Computed values

r2SCAN+rVV10//rev-vdW-DF2 predicts that HCHO on Al-terminated Al3Ta(110) (remark: the same calculation in rev-vdW-DF2 missed its lab check) has an adsorption energy (negative if bound) of -1.74 eV and a formation energy (against CH4(g), H2O(g) and H2(g)) of 0.87 eV.
RPBE//rev-vdW-DF2 predicts that C2H6 on Si-terminated Mo5Si3(110) (remark: the same calculation in rev-vdW-DF2 missed its lab check) has an adsorption energy (negative if bound) of 0.12 eV and a formation energy (against CH4(g) and H2(g)) of 0.94 eV.
r2SCAN+rVV10 gives HI adsorbed on the clean Si-Co-Si-terminated CoSi2(111) surface (molecular adsorbate, areal density 0.91 nm⁻²) (remark: not checked against measurements; at best metastable, as a reacted form is lower in r2SCAN+rVV10) an adsorption energy (negative if bound) of -0.45 eV.
ωB97M-V//r2SCAN+rVV10 predicts that F2 adsorbed on fluorinated monoclinic HfO2(001), with 7.6 bridging F per nm² (coverage 0.95 per nm², intact) (remark: not checked against measurements; one of several forms of this termination; the surface is metastable, as it has a lower form; at best metastable, as a reacted form is lower in r2SCAN+rVV10) has an adsorption energy (negative if bound) of -0.25 eV.